## thallium mercury cobalt chloride (TlHgCoCl5) (C2/c)
r2SCAN+U+rVV10 results
formation enthalpy: -0.9 eV/atom

## sodium dysprosium yttrium telluride (Na3Dy2YTe6) (C2/m)
r2SCAN+rVV10 results
formation enthalpy: -1.6 eV/atom

## hexagonal BaF2
r2SCAN results
formation enthalpy: -4.1 eV/atom
experimental value: BaF2 (Fm-3m): formation enthalpy -1200 kJ/mol (298 K)

## lithium nickel iridium oxide (LiNiIrO4) (Imma)
r2SCAN+U results
formation enthalpy: -1.3 eV/atom

## NaGaSbH (P3m1)
r2SCAN results
formation enthalpy: -0.3 eV/atom

## Cs4AtCl3 (Cmmm)
r2SCAN+rVV10 results
formation enthalpy: -2.1 eV/atom

## Sc4As3Te (P63/mmc)
r2SCAN results
formation enthalpy: -1.6 eV/atom

## strontium zirconium vanadium oxide (Sr2ZrVO6) (P21/c)
r2SCAN+U results
formation enthalpy: -3.3 eV/atom

## Sb2CNS3F11 (P-1)
r2SCAN+rVV10 results
formation enthalpy: -1.7 eV/atom

## intermetallic Nb6VRu5 (Cmmm)
r2SCAN results
formation enthalpy: -0.3 eV/atom

## intermetallic WRuRhIr (Pmmm)
r2SCAN results
formation enthalpy: -0.2 eV/atom

## K4Ba3PaO8 (C2/m)
r2SCAN results
formation enthalpy: -2.5 eV/atom